| compound | case | functional | remark | eQV_zz/h (⁶⁷Zn) [MHz] |
|---|---|---|---|---|
| ZnO | oxygen-site nitrogen next to a zinc vacancy, charge 0, spin 1/2, about C1 symmetry, nucleus: Zn with 3 O at 1.96 to 1.99 Å and 1 N at 1.99 Å, 1.99 Å from the atom with the most spin | r2SCAN on HSE06 geometries | this charge is never the stable one; the sign means little, as η is near 1 | 16.9 |